Computed values

r2SCAN predicts that CaSc2O4 (space group Pnma) has a mean effective mass m* of the heavier charge carrier of 2.23 m_e and a heavier-to-lighter carrier mean effective mass ratio of 2.11.
r2SCAN predicts that Ba2 O6 Sb1 Sc1 (space group Fm-3m, no. 225) has a mean effective mass m* of the heavier charge carrier of 2.01 m_e and a heavier-to-lighter carrier mean effective mass ratio of 3.37.
r2SCAN predicts that Mg2 P2 Sr1 (space group P-3m1, no. 164) has a mean effective mass m* of the heavier charge carrier of 0.71 m_e.
r²SCAN+rVV10 predicts that B2 Ge3 O6 (space group R-3c, no. 167) has a mean effective mass m* of the heavier charge carrier of 3.09 m_e and a heavier-to-lighter carrier mean effective mass ratio of 1.09.
r2SCAN gives tetragonal CaWO4 a mean effective mass m* of the heavier charge carrier of 3.73 m_e and a heavier-to-lighter carrier mean effective mass ratio of 1.17.
r²SCAN+rVV10 gives As4 Ge1 Si1 Zn2 (space group P222_1, no. 17) a mean effective mass m* of the heavier charge carrier of 0.33 m_e.
r²SCAN+rVV10 predicts that Ga3Te4Cl (space group Cm) has a mean effective mass m* of the heavier charge carrier of 0.66 m_e.
r2SCAN predicts that stishovite (SiO2) (space group P4_2/mnm, no. 136) has a mean effective mass m* of the heavier charge carrier of 1.30 m_e and a heavier-to-lighter carrier mean effective mass ratio of 2.87.
r2SCAN predicts that As2 Ca1 Mg2 (space group P-3m1, no. 164) has a mean effective mass m* of the heavier charge carrier of 0.43 m_e.
r²SCAN+rVV10 predicts that Ba1 Pb2 S3 (space group Immm, no. 71) has a mean effective mass m* of the heavier charge carrier of 0.40 m_e.
r2SCAN gives Hg4 Mg6 P10 Sr5 (space group C2/m, no. 12) a mean effective mass m* of the heavier charge carrier of 0.39 m_e.
r²SCAN+rVV10 gives Ca1 Ge1 Se2 (space group Pm, no. 6) a mean effective mass m* of the heavier charge carrier of 0.36 m_e.